Simulation summary

PBEsol run on ordered In0.5Ga0.5N in Cm, monoclinic, -0.5% uniaxial strain along [001] finished: E_strain = 0.204 meV/atom, uniaxial stress (tension positive) = -0.897 GPa
PBEsol run on TaWMoN3 in P3m1, trigonal finished: ΔE_f = -0.71 eV per atom
PET-OMAD-S (machine-learned potential) run on ordered Cu3Ta0.5Nb0.5Te4 in P-42m, tetragonal finished: ΔE_f = -0.21 eV per atom
PBEsol run on LaTaO4 in Pmn21 finished: ΔE_f = -3.08 eV per atom
LDA run on CdI2-type tin(IV) selenide finished: B_0 = 44 GPa
PBEsol run on CdPbO2, 2D slab, -1% biaxial strain in its plane finished: mean nearest-neighbor separation = 2.210 angstrom, vertical distance between the top and bottom atoms = 1.746 angstrom, shortest Pb nearest-neighbour distance = 2.344 angstrom, maximum first-shell bond length around lead = 2.344 angstrom
PBE run on ordered Hf0.5Zr0.25Ti0.25N in Pmm2, orthorhombic, -2% biaxial strain in the (001) plane finished: cell length a = 3.121 angstrom, lattice constant b = 4.403 angstrom, c = 6.446 angstrom, volumetric mass density = 10.35 g/cm^3, mean nearest-neighbor separation = 2.196 angstrom, shortest N nearest-neighbour distance = 2.180 angstrom
PBE+D3(BJ) run on NbSSe in R3m, rhombohedral finished: mean atomic volume = 19.7 Å3/atom